At the DFT-HSE06 level, indium on the hafnium site near the interface of a-HfO₂ on a-InGa₃Zn₂O₈ (0.4 Å into the amorphous HfO2 from interface 1, at a site bonded to 6 O) (remark: one site in one model; shallow levels aren't counted) shows a lowest-formation-energy charge state with the Fermi level at the valence band edge of amorphous InGa₃Zn₂O₈ of 1 e and a most stable charge state when E_F lies at the CBM of a-InGa₃Zn₂O₈ of -1 e.

At the TASK level, W on Ga's site near the interface of amorphous Al2O3 on amorphous InGa3Zn2O8 (0.6 Å into the amorphous InGa3Zn2O8 from interface 1, at a site bonded to 4 O) (remark: one site in one model; shallow levels aren't counted; includes a wider rearrangement of the stack; a lower state of another sort isn't counted) shows a lowest-formation-energy charge state with the Fermi level at the valence band edge of amorphous InGa₃Zn₂O₈ of 3 e and a most stable charge state when E_F lies at the CBM of a-InGa₃Zn₂O₈ of 1 e.